Calculated properties

GaN(0001) with three NH<sub>2</sub> and one NH<sub>3</sub> per four top-layer Ga atoms, one on each, etch step *Ga + *NH2 + HF(g) + H2O(g) → *Ga-F + H2O(g) + NH3(g) (HF turning NH2 into NH3, with H2O as the proton's relay), 1.05 nm^2 surface supercell by r2SCAN+rVV10 (remark: not checked against measurements; includes a rearrangement after desorption; the polar slab has an unscreened field) -> E<sub>des</sub> of both gaseous products -0.95 eV
a-Ta<sub>2</sub>O<sub>5</sub> with 4.7 surface OH sites per nm², etch step *Ta + *OH + HF(g) + NH3(g) → *Ta-F + H2O(g) + NH3(g) (HF turning OH into H2O, with NH3 as the proton's relay), at a site with one Ta that starts bonded to O at 1.88, O at 1.89, O at 1.90, O at 1.91 and O at 2.05 Å, 1.27 nm² cell by HSE06-D3(BJ)//r2SCAN+rVV10 (remark: not checked against measurements; a better way to the gas may need less; one patch of a glass that a learned potential made; the surface is metastable, as it has a lower form) -> energy required to desorb both gaseous products 1.47 eV
silylated alpha-cristobalite SiO<sub>2</sub> (101) surface, 2.4 O-SiMe3 and 2.4 OH per square nanometer, etch step (*O)Si(CH3)3 + HF(g) + MeOH(g) → (*O)SiF(CH3)2 + CH3OH(g) + CH4(g) (HF replacing CH3, with MeOH as the proton's relay), 1.63 nm^2 surface supercell by HSE06-D3(BJ)//r2SCAN+rVV10 (remark: not checked against measurements; a better way to the gas may need less) -> E<sub>des</sub> of both gaseous products 0.91 eV